First-principles data

## tetragonal V<sub>2</sub>Mn (I4/mmm, no. 139), -0.5% isotropic strain within the (110) plane
DFT (PBEsol) results
density of states N(E) averaged over approximately E<sub>F</sub> ± 0.2 eV: 0.478 states/eV per atom
Fermi-surface average of v<sub>F</sub>: 5.309 10⁵ m/s
strain energy: 0.680 meV per atom
average in-plane stress (σ<sub>xx</sub> + σ<sub>yy</sub>)/2 (tensile > 0): -1.877 GPa

## WTaSi2C4 (P3m1)
r2SCAN meta-GGA results
density of states N(E) averaged over approximately E<sub>F</sub> ± 0.2 eV: 0.327 states/eV per atom

## monoclinic CoInSi (P2<sub>1</sub>/m, no. 11)
r2SCAN meta-GGA results
density of states N(E) averaged over approximately E<sub>F</sub> ± 0.2 eV: 0.515 states/eV per atom
G<sub>VRH</sub>: 60.79 GPa
Young's modulus (Voigt–Reuss–Hill average): 157.6 GPa
ν (Hill average): 0.296
longitudinal sound velocity v<sub>l</sub> (polycrystalline): 5.375 km/s
shear sound speed (polycrystalline): 2.891 km/s

## cubic Mo<sub>3</sub>In (Pm-3n, no. 223)
SG4 results
density of states N(E) averaged over approximately E<sub>F</sub> ± 0.2 eV: 0.522 states/eV per atom

## trigonal ordered ZrS<sub>1.5</sub>Te<sub>0.5</sub> (P3m1, no. 156)
DFT-LDA results
density of states N(E) averaged over approximately E<sub>F</sub> ± 0.2 eV: 0.276 states/eV per atom
G<sub>VRH</sub>: 19.10 GPa
Young's modulus (Voigt–Reuss–Hill average): 49.05 GPa
elastic tensor component C<sub>11</sub>: 111.5 GPa
elastic tensor component C<sub>12</sub>: 25.12 GPa
elastic tensor component C<sub>13</sub>: 15.62 GPa

## trigonal RbMoTeO<sub>6</sub> (P312, no. 149), +0.5% uniaxial deformation along [0001]
WC results
density of states N(E) averaged over approximately E<sub>F</sub> ± 0.2 eV: 0.209 states/eV per atom

## AlBNP (Pmm2), -3% biaxial strain in the (010) plane, other dimensions held
r2SCAN-L results
density of states N(E) averaged over approximately E<sub>F</sub> ± 0.2 eV: 0.146 states/eV per atom
strain energy: 24.19 meV per atom
average in-plane stress (σ<sub>xx</sub> + σ<sub>yy</sub>)/2 (tensile > 0): -11.99 GPa

## rhombohedral GaGeSi<sub>6</sub> (R3, no. 146)
OFR2 results
density of states N(E) averaged over approximately E<sub>F</sub> ± 0.2 eV: 0.193 states/eV per atom

## tetragonal Ca<sub>2</sub>AgIn (P4/mmm, no. 123)
DFT (PBEsol) results
density of states N(E) averaged over approximately E<sub>F</sub> ± 0.2 eV: 0.628 states/eV per atom
G<sub>VRH</sub>: 19.78 GPa
Young's modulus (Voigt–Reuss–Hill average): 50.97 GPa
elastic tensor component C<sub>11</sub>: 57.30 GPa
elastic tensor component C<sub>12</sub>: 26.01 GPa
elastic tensor component C<sub>13</sub>: 36.30 GPa

## tetragonal HfZr<sub>2</sub>VN<sub>4</sub> (I4/mmm, no. 139)
DFT (PBEsol) results
remark: not the ground state
density of states N(E) averaged over approximately E<sub>F</sub> ± 0.2 eV: 0.457 states/eV per atom
DOS spin polarization near E<sub>F</sub>: 26.65 %
max. atomic spin moment m<sub>s</sub>: 1.332 μ_B

## Nb2TiMo4 (R3m)
r2SCAN meta-GGA results
density of states N(E) averaged over approximately E<sub>F</sub> ± 0.2 eV: 0.771 states/eV per atom

## trigonal SrMgAu<sub>2</sub>Si<sub>2</sub> (P-3m1, no. 164)
HSEsol+SOC results
density of states N(E) averaged over approximately E<sub>F</sub> ± 0.2 eV: 0.273 states/eV per atom

## FeSi-type PdAl
AM05 results
density of states N(E) averaged over approximately E<sub>F</sub> ± 0.2 eV: 0.266 states/eV per atom

## orthorhombic MgCdInBi (Pmmm, no. 47), -0.8% uniaxial deformation along [001]
mBEEF results
density of states N(E) averaged over approximately E<sub>F</sub> ± 0.2 eV: 0.390 states/eV per atom
Fermi-surface average of v<sub>F</sub>: 9.844 10⁵ m/s

## tetragonal Ca<sub>3</sub>Zn<sub>2</sub>Ga (P4/mmm, no. 123), -0.5% isotropic strain within the (100) plane
DFT-LDA results
density of states N(E) averaged over approximately E<sub>F</sub> ± 0.2 eV: 0.543 states/eV per atom

## Si4CGe3 (Amm2)
DFT-LDA results
density of states N(E) averaged over approximately E<sub>F</sub> ± 0.2 eV: 0.074 states/eV per atom

## Cu2ZnAl (Fm-3m), on the lattice of Ir2ZnAl
HSE06 hybrid DFT results
density of states N(E) averaged over approximately E<sub>F</sub> ± 0.2 eV: 0.150 states/eV per atom

## tetragonal SrNiRuGe<sub>2</sub> (I-4m2, no. 119), +3% isotropic strain within the (001) plane
rMS-RPBEl results
density of states N(E) averaged over approximately E<sub>F</sub> ± 0.2 eV: 0.497 states/eV per atom
strain energy: 15.35 meV per atom
average in-plane stress (σ<sub>xx</sub> + σ<sub>yy</sub>)/2 (tensile > 0): 4.240 GPa

## cubic LaCu<sub>3</sub>B (Pm-3m, no. 221), lattice parameters set to LaRh<sub>3</sub>B values
BLYP results
density of states N(E) averaged over approximately E<sub>F</sub> ± 0.2 eV: 0.575 states/eV per atom

## Sn2GeSi (Pmm2), at 0.5 GPa
r2SCAN meta-GGA results
density of states N(E) averaged over approximately E<sub>F</sub> ± 0.2 eV: 0.034 states/eV per atom

## LaZnAl (Ima2)
vdW-DF2 results
density of states N(E) averaged over approximately E<sub>F</sub> ± 0.2 eV: 0.465 states/eV per atom

## orthorhombic MgPt<sub>2</sub>In (Cmcm, no. 63)
r2SCAN meta-GGA results
density of states N(E) averaged over approximately E<sub>F</sub> ± 0.2 eV: 0.239 states/eV per atom

## A15 Nb<sub>3</sub>Te
HSEsol+SOC results
density of states N(E) averaged over approximately E<sub>F</sub> ± 0.2 eV: 0.483 states/eV per atom

## cubic PdRhIn<sub>2</sub> (Fm-3m, no. 225)
SCAN results
density of states N(E) averaged over approximately E<sub>F</sub> ± 0.2 eV: 0.503 states/eV per atom
Fermi-surface average of v<sub>F</sub>: 6.906 10⁵ m/s

## tetragonal Co<sub>2</sub>NbSi<sub>2</sub> (I4/mmm, no. 139), +2.4% isotropic strain within the (100) plane
BLYP results
density of states N(E) averaged over approximately E<sub>F</sub> ± 0.2 eV: 0.522 states/eV per atom

## tetragonal VRu<sub>2</sub>Zn (P4/mmm, no. 123)
r2SCAN meta-GGA results
density of states N(E) averaged over approximately E<sub>F</sub> ± 0.2 eV: 0.647 states/eV per atom
Fermi-surface average of v<sub>F</sub>: 3.689 10⁵ m/s

## tetragonal AgCu<sub>2</sub>SbTe<sub>4</sub> (I-42m, no. 121)
DFT-LDA results
density of states N(E) averaged over approximately E<sub>F</sub> ± 0.2 eV: 0.246 states/eV per atom

## tetragonal Ti<sub>3</sub>Au (P4/mmm, no. 123), +1% isotropic strain within the (001) plane
SCAN results
density of states N(E) averaged over approximately E<sub>F</sub> ± 0.2 eV: 0.980 states/eV per atom
Fermi-surface average of v<sub>F</sub>: 2.104 10⁵ m/s

## orthorhombic Mn<sub>3</sub>Mo (Immm, no. 71), -1.6% isotropic strain within the (001) plane
PBEsol+SOC results
density of states N(E) averaged over approximately E<sub>F</sub> ± 0.2 eV: 1.432 states/eV per atom
max. atomic spin moment m<sub>s</sub>: 1.482 μ_B
largest magnitude of the atomic orbital moment μ<sub>L</sub>: 0.007 μ_B

## tetragonal SrCuO<sub>2</sub>, -1.6% isotropic strain within the (001) plane
LAK results
density of states N(E) averaged over approximately E<sub>F</sub> ± 0.2 eV: 0.165 states/eV per atom
Fermi-surface average of v<sub>F</sub>: 7.120 10⁵ m/s

## trigonal Mn<sub>2</sub>Co (P-3m1, no. 164)
DFT (PBEsol) results
remark: doubtful
density of states N(E) averaged over approximately E<sub>F</sub> ± 0.2 eV: 0.931 states/eV per atom
DOS spin polarization near E<sub>F</sub>: 57.40 %
G<sub>VRH</sub>: 101.7 GPa
Young's modulus (Voigt–Reuss–Hill average): 259.0 GPa
elastic tensor component C<sub>11</sub>: 346.3 GPa
elastic tensor component C<sub>12</sub>: 126.5 GPa

## SnSi2 (Imma), -2.25% biaxial strain in the (001) plane
r2SCAN meta-GGA results
density of states N(E) averaged over approximately E<sub>F</sub> ± 0.2 eV: 0.123 states/eV per atom
strain energy: 9.701 meV per atom
average in-plane stress (σ<sub>xx</sub> + σ<sub>yy</sub>)/2 (tensile > 0): -2.756 GPa